Simulation summary

We ran Boltzmann equation in the hybrid HSE06 on InMgAgSe3 [C222, orthorhombic] (temperature: 300) and found that its mean lattice thermal conductivity at 300 K by the Boltzmann equation in HSE06 is 1.58 W/(m K), its lattice thermal conductivity in HSE06 at 300 K in the worst direction is 1.32 W/(m K), its ratio of the lattice thermal conductivity in HSE06 at 300 K in the best direction to that in the worst is 1.3, its mean width of the phonons, as a share of their frequency, in HSE06 at 300 K is 3.1 % and its share of the lattice thermal conductivity that is tunnelling between modes at 300 K by the Boltzmann equation in HSE06 is 7.55 %.
We ran Boltzmann equation in the hybrid HSE06 on TiAlLiO4 [Imma, orthorhombic] (temperature: 300) and found that its mean lattice thermal conductivity at 300 K by the Boltzmann equation in HSE06 is 6.17 W/(m K), its lattice thermal conductivity in its worst direction at 300 K by the Boltzmann equation in HSE06 is 4.23 W/(m K), its ratio of the best direction's lattice thermal conductivity to the worst's at 300 K by the Boltzmann equation in HSE06 is 2.23, its mean width of the phonons, as a share of their frequency, at 300 K by the Boltzmann equation in HSE06 is 4.92 % and its share of the lattice thermal conductivity that is tunnelling between modes at 300 K by the Boltzmann equation in HSE06 is 13.92 %.
When TiTlSbO6 [P312, trigonal] (temperature: 300) is calculated with Boltzmann equation in the hybrid HSE06, the mean lattice thermal conductivity at 300 K by the Boltzmann equation in HSE06 is 5.52 W/(m K), the lattice thermal conductivity in its worst direction at 300 K by the Boltzmann equation in HSE06 is 4.95 W/(m K), the ratio of the best direction's lattice thermal conductivity to the worst's at 300 K by the Boltzmann equation in HSE06 is 1.17, the mean width of the phonons, as a share of their frequency, at 300 K by the Boltzmann equation in HSE06 is 1.94 % and the share of the lattice thermal conductivity that is tunnelling between modes at 300 K by the Boltzmann equation in HSE06 is 5.09 %.
Experimentally, FeSi (P213) has a thermal conductivity of 10 W/(m K) (298 K). When ε-FeSi [P213] (temperature: 300) is calculated with Boltzmann equation in the hybrid HSE06, the mean lattice thermal conductivity at 300 K by the Boltzmann equation in HSE06 is 34.11 W/(m K), the lattice thermal conductivity in its worst direction at 300 K by the Boltzmann equation in HSE06 is 34.11 W/(m K), the ratio of the best direction's lattice thermal conductivity to the worst's at 300 K by the Boltzmann equation in HSE06 is 1.00, the mean width of the phonons, as a share of their frequency, at 300 K by the Boltzmann equation in HSE06 is 0.29 % and the share of the lattice thermal conductivity that is tunnelling between modes at 300 K by the Boltzmann equation in HSE06 is 0.37 %.
We ran Boltzmann equation in the hybrid HSE06 on hexagonal Li2O2 (temperature: 300) and found that its mean lattice thermal conductivity at 300 K by the Boltzmann equation in HSE06 is 4.97 W/(m K), its lattice thermal conductivity in its worst direction at 300 K by the Boltzmann equation in HSE06 is 4.41 W/(m K), its ratio of the best direction's lattice thermal conductivity to the worst's at 300 K by the Boltzmann equation in HSE06 is 1.19, its mean width of the phonons, as a share of their frequency, at 300 K by the Boltzmann equation in HSE06 is 5.26 % and its share of the lattice thermal conductivity that is tunnelling between modes at 300 K by the Boltzmann equation in HSE06 is 12.57 %.
We ran Boltzmann equation in the hybrid HSE06 on CuCeCsS3 [Cmcm, orthorhombic] (temperature: 300) and found that its mean lattice thermal conductivity at 300 K by the Boltzmann equation in HSE06 is 1.70 W/(m K), its lattice thermal conductivity in its worst direction at 300 K by the Boltzmann equation in HSE06 is 0.68 W/(m K), its ratio of the best direction's lattice thermal conductivity to the worst's at 300 K by the Boltzmann equation in HSE06 is 3.82, its mean width of the phonons, as a share of their frequency, at 300 K by the Boltzmann equation in HSE06 is 2.55 % and its share of the lattice thermal conductivity that is tunnelling between modes at 300 K by the Boltzmann equation in HSE06 is 5.72 %.
When InLuO3 [Ibca, orthorhombic] (temperature: 300) is calculated with Boltzmann equation in the hybrid HSE06, the mean lattice thermal conductivity at 300 K by the Boltzmann equation in HSE06 is 9.49 W/(m K), the lattice thermal conductivity in its worst direction at 300 K by the Boltzmann equation in HSE06 is 8.83 W/(m K), the ratio of the best direction's lattice thermal conductivity to the worst's at 300 K by the Boltzmann equation in HSE06 is 1.14, the mean width of the phonons, as a share of their frequency, at 300 K by the Boltzmann equation in HSE06 is 1.95 % and the share of the lattice thermal conductivity that is tunnelling between modes at 300 K by the Boltzmann equation in HSE06 is 7.08 %.